Q: What does PET-OMat-S (machine-learned potential) give for TaMnO$_{2}$F$_{4}$ (P4/mmm) (1/1 SL)?
A: The volume is 15 Å³/atom.

Q: What does hybrid DFT (HSE06) give for NiAs-type scandium monotelluride (P6$_{3}$/mmc) (remark: doubtful: it includes the strain energy of another functional's geometry)?
A: The energy of formation is -1.3 eV/atom.

Task: estimate the DFT (PBEsol) result for NaAgCu$_{2}$Zr$_{2}$S$_{6}$ (Amm2) (1/1 SL).
Answer: volume 18 Å³/atom

Task: estimate the DFT (r2SCAN) result for Ti$_{3}$Sb (Cmcm).
Answer: lattice constant a 5.646 Å, lattice constant b 10.52 Å, lattice constant c 4.749 Å, density 6.248 g/cm³, mean distance to the nearest neighbour 2.765 Å and mean distance from Sb to its 12 nearest neighbours 2.935 Å

Q: What does PET-MAD-S 1.6 (machine-learned potential) give for Hf$_{4}$GaSn (P4/mcc) (1/1 SL)?
A: The volume is 21 Å³/atom.

Q: What does DFT (PBEsol) give for TiNb (P$\bar{3}$m1) (4/4 SL)?
A: The theoretical band gap is 0.0 eV.

Q: What does hybrid DFT (HSE06) give for ordered Ba$_{0.5}$Sr$_{0.5}$MgCoGa$_{2}$ (P4/mmm) (1/1 SL) (remark: doubtful: it includes the strain energy of another functional's geometry)?
A: The energy of formation is -0.2 eV/atom.

Q: What does mTASK give for a sheet of ordered Sn$_{0.5}$Ge$_{0.5}$Te (bilayer, parallel stacking, Sn over Te) (remark: doubtful)?
A: The electron affinity is 4.5 eV.

Task: estimate the SevenNet-l3i5 (machine-learned potential) result for ordered Na$_{0.5}$Li$_{0.5}$TiS$_{2}$ (P2/m) (1/1 SL).
Answer: shear modulus (Hill average) 32.82 GPa, Young's modulus (Hill average) 83.50 GPa, Poisson's ratio (Hill average) 0.272, longitudinal speed of sound in a polycrystal 5.882 km/s, transverse speed of sound in a polycrystal 3.291 km/s and elastic Debye temperature 420.9 K

Task: estimate the MS-PBEl result for LaAg$_{2}$Pb$_{2}$ (I4/mmm) (remark: doubtful: it includes the strain energy of another functional's geometry).
Answer: energy of formation -0.3 eV/atom

Q: What does WC give for Mg$_{2}$TaPt$_{3}$ (P4/mmm)?
A: The density of states within about 0.4 eV of the Fermi level is 0.416 states/eV per atom.

In experiments on Ag (Fm-3m), the Poisson's ratio is 0.354 (treated as isotropic solid) and the transverse speed of sound is 1610 m/s, or 1.61 km/s (298 K). In experiments on Ag (fcc), the longitudinal speed of sound is 3650 m/s (mode not stated in source). In experiments on Ag (phase not stated), the Debye temperature is 225 K (bulk value, not surface).
Q: What does DFT (LDA) give for hcp Ag (P63/mmc)?
A: The elastic constant C33 is 222.6 GPa, the elastic constant C44 is 31.26 GPa, the Poisson's ratio (Hill average) is 0.367, the longitudinal speed of sound in a polycrystal is 4.064 km/s, the transverse speed of sound in a polycrystal is 1.865 km/s and the elastic Debye temperature is 246.9 K.